reaction RuH2(PF3)4(g) → Ru(s) + 4 PF3(g) + H2(g) by r2SCAN+rVV10//rev-vdW-DF2 (remark: this method missed its lab check, putting depositions too far uphill) → ΔG$_{rxn}$ (200 °C, each gas at 1 bar) -0.01 eV
reaction Ni(PF3)4(g) + 1/2 Si2Cl6(g) + 3/2 H2(g) → NiSi(s) + 4 PF3(g) + 3 HCl(g) by rev-vdW-DF2 (remark: this method missed its lab check, putting depositions too far uphill) → ΔG$_{rxn}$ (200 °C, each gas at 1 bar) -0.22 eV, ΔG$_{rxn}$ (300 °C, each gas at 1 bar) -0.84 eV, ΔG$_{rxn}$ (400 °C, each gas at 1 bar) -1.46 eV
reaction 3 Mo(PF3)6(g) + SiCl4(g) + 2 H2(g) → Mo3Si(s) + 18 PF3(g) + 4 HCl(g) by r2SCAN+rVV10//rev-vdW-DF2 (remark: this method missed its lab check, putting depositions too far uphill) → ΔG$_{rxn}$ (200 °C, each gas at 1 bar) 0.75 eV, ΔG$_{rxn}$ (300 °C, each gas at 1 bar) -1.93 eV
reaction 2 RuCp2(g) + 3 SiHCl3(g) + 13 H2(g) → Ru2Si3(s) + 10 C2H4(g) + 9 HCl(g) by RPBE//rev-vdW-DF2 (remark: this method missed its lab check, putting depositions too far uphill) → ΔG$_{rxn}$ (300 °C, each gas at 1 bar) 0.07 eV